Calculated properties

Task: estimate the MACE-MPA-0+D3(BJ) (machine-learned potential) result for MgCdZn3O5 (space group R3m).
Answer: B_0 119 GPa

Q: What does DFT (r2SCAN) give for tantalum ditelluride (space group P63/mmc)?
A: The density of states within about 0.2 eV of the Fermi energy is 0.877 states/eV per atom.

Task: estimate the DFT (PBE) result for cubic lead hafnate.
Answer: VRH Poisson's ratio 0.279, isotropic aggregate V_P 5.312 km/s, isotropic aggregate V_S 2.942 km/s and elastic Debye temperature θ_D 400.3 K

Task: estimate the rigid-ion Morse (force field) result for ordered Mg0.5Zn0.5O (space group Pmn21).
Answer: configurational energy (Pm ordering taken as zero) -0.609 meV per atom